Simulation summary

AlFe14Si (space group No. 65) was studied in HSE12, where its calculated band gap equals 0.00 eV.

Within MACE-MPA-0 (machine-learned potential), Au3Mn2Pt3 (space group No. 47) (remark: without LO-TO splitting) is found to have a maximum zone-center phonon frequency (no LO-TO splitting) of 184 cm⁻¹.